crystal & symmetry & functional & bulk modulus K [GPa] \\
\hline
Ti$_{4}$VGa$_{3}$ & I4/mcm & r2SCAN meta-GGA & 127 \\